4H-silicon carbide (P6_3mc), potassium substitutional on silicon, on the 2a site with 4 C neighbours at a mean 1.88 Å, in the growth that favours it most, with chemical potentials relative to the elements of 0 eV for K and -0.53 eV for Si
functional: r2SCAN with HSE06 band edges
remark: not converged with the cell's size; not checked against measurements
formation energy in the +1 charge state with the Fermi level at the valence band maximum: 7.61 eV
formation energy in the 0 charge state with the Fermi level at the valence band maximum: 8.88 eV
formation energy in the -1 charge state with the Fermi level at the valence band maximum: 10.69 eV
formation energy in the -2 charge state with the Fermi level at the valence band maximum: 12.96 eV
midgap formation energy: 8.88 eV

ZrO2 (zirconium oxide) (P4_2/nmc), silver substitutional on zirconium, with the pure elements as reservoirs
functional: HSE06
remark: a hybrid suits this metal reservoir poorly; not checked against measurements
formation energy in the -3 charge state with the Fermi level at the valence band maximum: 19.48 eV

B-Ta2O5 (C2/c), Sb on Ta's site, in the growth that favours it most, with chemical potentials relative to the elements of -2.33 eV for Sb and -8.07 eV for Ta
functional: r2SCAN with HSE06 band edges + a polaron self-interaction correction
remark: not checked against measurements
formation energy in the +1 charge state with the Fermi level at the valence band maximum: -0.84 eV

Cu2O (Pn-3m), interstitial Co, in the growth that favours it most, with chemical potentials relative to the elements of -1.34 eV for Co
functional: r2SCAN with HSE06 band edges
remark: a lower state may be missing; the defect may not keep this charge in a larger cell; not checked against measurements
formation energy in the +2 charge state with the Fermi level at the valence band maximum: 3.05 eV

Al7 N8 Sc1 (Cm), ruthenium at an interstitial site, an ordered alloy, in the growth that favours it most, with chemical potentials relative to the elements of 0 eV for Ru
functional: r2SCAN with HSE06 band edges
remark: a lower state may be missing; not converged with the cell's size; not checked against measurements
formation energy in the -1 charge state with the Fermi level at the valence band maximum: 11.22 eV
formation energy in the -2 charge state with the Fermi level at the valence band maximum: 15.58 eV

Dy2O3 (dysprosium(III) oxide) (Ia-3), tantalum at an interstitial site, with the pure elements as reservoirs
functional: HSE06
remark: a lower state may be missing; a hybrid suits this metal reservoir poorly; the guest's 4f shell is frozen; not checked against measurements
formation energy in the +4 charge state with the Fermi level at the valence band maximum: -8.27 eV
formation energy in the +3 charge state with the Fermi level at the valence band maximum: -5.25 eV
formation energy in the +2 charge state with the Fermi level at the valence band maximum: -2.11 eV
formation energy in the +1 charge state with the Fermi level at the valence band maximum: 2.10 eV
formation energy in the 0 charge state with the Fermi level at the valence band maximum: 6.69 eV
formation energy in the -1 charge state with the Fermi level at the valence band maximum: 11.78 eV

ZnInGaO4 (R3m), Na on Zn's site, in the growth that favours it most, with chemical potentials relative to the elements of -2.34 eV for Na and -2.18 eV for Zn
functional: r2SCAN with HSE06 band edges + a polaron self-interaction correction
remark: not checked against measurements
formation energy in the 0 charge state with the Fermi level at the valence band maximum: 2.39 eV

Ta3N5 (tantalum(V) nitride) (Cmcm), copper substitutional on tantalum, on the 8f site with 6 N neighbours at a mean 2.09 Å, with chemical potentials relative to the elements of 0 eV for Cu and -1.68 eV for Ta
functional: r2SCAN with HSE06 band edges
remark: not checked against measurements
formation energy in the -4 charge state with the Fermi level at the valence band maximum: 11.81 eV
midgap formation energy: 6.01 eV

tellurantimony (antimony tritelluride), arsenic substitutional on tellurium, on the 6c site with 3 Sb neighbours at a mean 3.00 Å, in the growth that favours it most, with chemical potentials relative to the elements of 0 eV for As and -0.2 eV for Te
functional: r2SCAN+rVV10 with HSE06 band edges
remark: an unsure finite-size correction; not checked against measurements
formation energy in the -1 charge state with the Fermi level at the valence band maximum: 0.33 eV
midgap formation energy: 0.11 eV

rhombohedral LN (R3c), nitrogen at an interstitial site, in the growth that favours it most, with chemical potentials relative to the elements of -1.03 eV for N
functional: r2SCAN with HSE06 band edges
remark: a lower state may be missing; not checked against measurements
formation energy in the -3 charge state with the Fermi level at the valence band maximum: 16.52 eV

Al1 As4 In3 (P-43m), silicon at an interstitial site, an ordered alloy, with the pure elements as reservoirs
functional: HSE06
remark: a lower state may be missing; the guest may have taken a host atom's site; not checked against measurements
formation energy in the +4 charge state with the Fermi level at the valence band maximum: 1.26 eV

wurtzite CdSe (P63mc), interstitial Co, in the growth that favours it most, with chemical potentials relative to the elements of 0 eV for Co
functional: r2SCAN+rVV10 with HSE06 band edges
remark: a lower state may be missing; not checked against measurements
formation energy in the +2 charge state with the Fermi level at the valence band maximum: -0.04 eV
formation energy in the +1 charge state with the Fermi level at the valence band maximum: 0.56 eV
midgap formation energy: 1.35 eV

Al7 In1 N8 (Cm), nickel substitutional on aluminum, an ordered alloy, on the 2a site with 4 N neighbours at a mean 1.91 Å, with chemical potentials relative to the elements of -0.6 eV for Ni and -3.06 eV for Al
functional: r2SCAN with HSE06 band edges
remark: not converged with the cell's size; not checked against measurements
formation energy in the +2 charge state with the Fermi level at the valence band maximum: 1.74 eV

rutile stannic oxide, tantalum at an interstitial site, in the growth that favours it most, with chemical potentials relative to the elements of -3.92 eV for Ta
functional: r2SCAN with HSE06 band edges + a hydrogenic model with r2SCAN's band mass
remark: a lower state may be missing; not checked against measurements
formation energy in the +2 charge state with the Fermi level at the valence band maximum: -0.28 eV
formation energy in the +1 charge state with the Fermi level at the valence band maximum: 2.48 eV
formation energy in the 0 charge state with the Fermi level at the valence band maximum: 5.30 eV

zinc-blende cadmium telluride (F-43m), vanadium substitutional on cadmium, in the growth that favours it most, with chemical potentials relative to the elements of -0.25 eV for V and 0 eV for Cd
functional: r2SCAN+rVV10 with HSE06 band edges
remark: not checked against measurements
formation energy in the +1 charge state with the Fermi level at the valence band maximum: 0.24 eV
formation energy in the 0 charge state with the Fermi level at the valence band maximum: 1.12 eV
formation energy in the -1 charge state with the Fermi level at the valence band maximum: 3.28 eV
midgap formation energy: 1.02 eV

ferroelectric lithium tantalate, titanium at an interstitial site, in the growth that favours it most, with chemical potentials relative to the elements of -1.33 eV for Ti
functional: r2SCAN with HSE06 band edges
remark: a lower state may be missing; the guest may have taken a host atom's site; not checked against measurements
formation energy in the +4 charge state with the Fermi level at the valence band maximum: -15.25 eV
formation energy in the +3 charge state with the Fermi level at the valence band maximum: -11.35 eV
formation energy in the +1 charge state with the Fermi level at the valence band maximum: -2.07 eV
formation energy in the 0 charge state with the Fermi level at the valence band maximum: 2.92 eV
midgap formation energy: -4.37 eV